Calculated properties

With CAM-B3LYP, we obtain for trigonal Zn3HgBe2O6 [P3m1] a computed minimum direct band gap of 4.060 eV.
With SCAN0, we obtain for hexagonal magnesium boron nitride (ε_[1-100] = +1.5%, uniaxial) a computed minimum direct band gap of 3.288 eV.